Simulation summary

Task: estimate the HSE06 with spin–orbit coupling result for electrons in GaAlSb2 (R3m).
Answer: largest ratio of power factor to scattering time at room temperature with a thermopower of at least 100 μV/K in magnitude 1.2 ×10¹⁰ W/(m K² s) and largest ratio of power factor to scattering time at 600 K with a thermopower of at least 100 μV/K in magnitude 28 ×10¹⁰ W/(m K² s)